First-principles data

otherwise H-terminated Si(001)-(2×1), reaction SiH3Cl(g) → SiH3* + Cl* (dissociative adsorption) at the two atoms of one dimer (bare Ge and bare Ge), periodic surface cell, 2.36 nm² by HSE06-D3(BJ)//r2SCAN+rVV10 (remark: not checked against measurements) -> precursor-state adsorption energy before reaction (negative = bound) -0.52 eV, E(product) − E(separated reactants) -1.86 eV
α-cristobalite SiO2(101) surface with a single-silanol density of 4.9 nm⁻², reaction O-Sn(NMe2)3* + OH → O-Sn(NMe2)2(OH)* + NMe2 (ligand's substitution by a radical; following O-H* + Sn(NMe2)4 → O-Sn(NMe2)3* + HNMe2; the grafted Sn is bonded to one O of the surface), periodic surface cell, 1.63 nm² by r2SCAN+rVV10 (remark: not checked against measurements; an electron probably moves on adsorption; the surface has already gained unpaired spins) -> precursor-state adsorption energy before reaction (negative = bound) -2.25 eV
4H-SiC(000-1) with hydrogen surface termination, reaction SiH3(g) + H* → SiH4(g) (abstraction by a radical) at a surface C atom, slab area 0.98 nm² per cell by HSE06-D3(BJ)//r2SCAN+rVV10 with a ωB97M-V cluster correction (remark: not checked against measurements) -> energy of adsorption of the unreacted species (exothermic taken as negative) -0.22 eV, E_rxn (non-interacting reactants to non-interacting products) 0.41 eV, relative energy of the adsorbed product state before desorption (separated reactants = 0) 0.22 eV, energy required to desorb the gaseous product 0.19 eV
otherwise H-covered Ge(110), reaction Ge2H6(g) → GeH3* + GeH3* (dissociative adsorption) at two bonded surface atoms (bare Ge and bare Ge), 1.36 nm² cell by HSE06-D3(BJ)//r2SCAN+rVV10 with a ωB97M-V cluster correction (remark: not checked against measurements) -> precursor-state adsorption energy before reaction (negative = bound) -0.53 eV
clean Si(001)-2x1, reaction GeH3Cl(g) → GeH3* + Cl* (dissociative adsorption; the two halves go to facing atoms of two dimer rows) at whichever two nearby dimer atoms give the lowest path (bare Si and bare Si), periodic surface cell, 2.36 nm² by HSE06-D3(BJ)//r2SCAN+rVV10 (remark: not checked against measurements) -> precursor-state adsorption energy before reaction (negative = bound) -0.78 eV, energy of reaction from isolated reactants to product, at the best site identified -2.81 eV
hydroxylated MgO(111) with 13.1 bridging OH per nm², reaction OH* + aniline → NHPh* + H2O (surface group's replacement), periodic surface cell, 0.91 nm² by rev-vdW-DF2//r2SCAN+rVV10 (remark: not checked against measurements) -> precursor-state adsorption energy before reaction (negative = bound) -0.50 eV
AlN(000-1) with adsorbed H, reaction Ga(C2H5)3(g) + H* → Ga(C2H5)2* + C2H6(g) (exchange with a surface group; the molecule's C atom bonds to the surface group's H atom, and the rest of the molecule stays on the surface) at a surface N atom, 0.75 ML H coverage, 1.00 nm² surface cell by r2SCAN+rVV10 (remark: not checked against measurements) -> precursor-state adsorption energy before reaction (negative = bound) -1.82 eV, reaction energy with both reactants and products at infinite separation -1.17 eV, energy change from separated reactants to products still adsorbed on the surface -1.46 eV, ΔE_des of the gaseous product 0.30 eV
bare m-HfO2(-111) surface, ligand transfer O* + BBr3 → O-BBr2* + Br*, which hands Br to a top Hf atom (originally bonded to 6 O), 1.31 nm^2 surface supercell by ωB97M-V//r2SCAN+rVV10 (remark: not checked against measurements) -> adsorption energy of the unreacted molecule (negative = exothermic) -3.32 eV, energy of the product relative to the separated reactants -3.39 eV